Simulation summary

Pd₆Zn₂B in Fm3̄m, #225, (1 1 1) face, slab thickness = 18.3 Å
functional: HSE
electron work function: 4.62 eV

HfZrW2C4 in C2/m, (010) surface, 7.9 Å film
functional: HSE12s
electron work function: 3.62 eV

InAuZrTe₃, thin film exposing the (010) face, ~8 Å thick, indexed on the ordered crystal's axes, outermost In replaced by Tl
functional: LDA
electron work function: 4.02 eV

BaPd₂SnSb in P4/nmm, #129, (1 0 0) face, slab thickness = 7.0 Å
functional: HSE
electron work function: 3.52 eV

AuSn₂ in C2/c, #15, (0 0 1) face, slab thickness = 10.7 Å
functional: GGA-PBEsol
electron work function: 4.37 eV

Cu₂In₂Sb in C2/m, #12, (1 0 0) face, slab thickness = 12.9 Å
functional: optB86b-vdW
electron work function: 4.23 eV

Mg₅Zr₄, thin film exposing the (101) face, ~8 Å thick ({103} of the parent tetragonal lattice), outermost Mg replaced by In
functional: vdW-DF3-opt1
electron work function: 4.09 eV

LaScNi₂Sn₂ in P3̄m1, #164, (101̄0) face, slab thickness = 7.6 Å
functional: r²SCAN
electron work function: 4.59 eV

Zr2RuGa3 in P63/mmc, (10-10) surface, 9.0 Å film
functional: r²SCAN
electron work function: 3.65 eV

Bi₂STeI₂, selenium on the iodine site (site 2 of 2) in a sheet, substituted fraction x = 1/12
functional: GGA-PBEsol
remark: doubtful
electron work function: 6.07 eV

MgSc4Al5 in P4/mmm, (101) surface, 12.5 Å film
functional: HSEsol
electron work function: 3.68 eV

LaRh₂P₂ in P4/nmm, #129, (1 0 0) face, slab thickness = 12.5 Å
functional: GGA-PBEsol
electron work function: 3.96 eV

Ca₂PdAu in Fm3̄m, #225, (1 1 0) face, slab thickness = 10.0 Å
functional: HISS+SOC
electron work function: 2.85 eV

La2Pd6Sn in P-3m1, (10-10) surface, 9.9 Å film
functional: HSE
electron work function: 3.25 eV

CrRu₅Al₄ in P4/mmm, #123, (1 1 0) face, slab thickness = 4.2 Å
functional: r2SCAN+rVV10
remark: doubtful
electron work function: 4.65 eV

TiSnSSe₃ in Cm, #8, 2D form, 2 monolayers
functional: r2SCAN+D3(BJ)
remark: doubtful
electron work function: 6.00 eV